Computed values

* Hf3TaS2Se6 in P2/m, neutral Se vacancy (next to 1 Hf and 2 Ta), 36-atom cell, from the pure elements: rVV10 energy of formation 2.4 eV